Calculated properties

RuCo₃ [No. 187], (112̄0) facet, d_slab = 6.4 Å | PBEsol | magnetic moment 1.29 μB per atom
bismuth platinate pyrochlore, Cr substitutional on Pt (Cr_Pt), 1 out of 8 | DD-PBE0 | theoretical widest gap near the Fermi level 1.275 eV | theoretical gap between filled and empty levels 0.000 eV | net spin moment of the cell 2 μB | largest spin moment on one atom 2.534 μB